First-principles data

According to DFT-r2SCAN, wolframite-type magnesium molybdate has a mean distance from Mg to its 6 nearest neighbours of 2.091 Å.
At the MACE-MPA-0 (machine-learned potential) level, Nb₂Ir₃Ru₃ in No. 187 (1 + 1 superlattice) shows a formation energy of -0.39 eV per atom.